Calculated properties

Formula	Symmetry	Case	Theory	Remark	Result
Fe2CdSi	P4/mmm	-	LDA (VWN)	-	magnetic moment per atom 0.49 μB per atom
Ca3MgSi6	Pm	-	r2SCAN	-	cell volume per atom 24.5 A^3/atom
trigonal Ni3AgCu2	P3m1	-	r2SCAN	-	theoretical density 9.433 g/cm^3; average nearest-neighbor distance 2.480 Å; unit cell dimension a 2.585 Å; length of lattice vector c 12.50 Å; average distance from the Ni site to its 12 nearest neighbors 2.566 Å
triclinic C7H7IN2Te	P-1	at 2 GPa	HSE06+D3	-	cell volume per atom 12.1 A^3/atom
tetragonal zinc selenate	I41/a	+1.5% uniaxial deformation along [100], cell otherwise fixed	r2SCAN+D4	-	calculated band-gap energy 2.72 eV
PbI2	-	sheet, -1% biaxial strain in its plane	rSCAN	-	EA 3.77 eV
monoclinic Sr2Ge3Se8	C2/m	-	PBEsol	-	cell volume per atom 26.3 A^3/atom
monoclinic Sc4Mn2Fe2Si3Ge	Pm	biaxial ε_∥ = -1.5%, (010) plane	HSE12	-	magnetic moment per atom 1.11 μB per atom
orthorhombic Fe3PtPdNi7	Pmmm	-	r2SCAN	-	formation energy -0.12 eV/atom
trigonal Zr6N	P-31m	-	r2SCAN	-	cell volume per atom 20.7 A^3/atom
γ-MoC	P-6m2	+5.4% shear strain between [0001] and [11-20]	LDA	-	N(E) within ~0.2 eV of E_F 0.219 states/eV per atom; mean carrier speed at the Fermi energy 5.689 10⁵ m/s; strain energy 25.98 meV/atom; shear stress σ_s 15.22 GPa
orthorhombic Ti3Co2RuSi3	Amm2	-	r2SCAN	doubtful: two programs disagree under PBEsol	absorption index k at 589 nm 3.570
tetragonal MgMnSe2	P-4m2	biaxial ε_∥ = +2%, (001) plane	HSE12	-	magnetic moment per atom 1.25 μB per atom
monoclinic Au3AlSbAs	P21/m	-	HSE06	-	N(E) within ~0.4 eV of E_F 0.303 states/eV per atom
monoclinic C2H6S6	P21/c	-	MS1	-	conduction-band effective mass 2.72 m_e
Cd3STe2	Imm2	-	r2SCAN	-	cell volume per atom 31.7 A^3/atom